Simulation summary

r²SCAN gives a (201)-oriented GaCu5Pd2 surface (space group Pbam, No. 55) an E_surf of 1.47 J/m². HSE06 predicts that ZnBi2F8 (space group C2/m, No. 12) has a magnetization M of 0.00 μB per atom.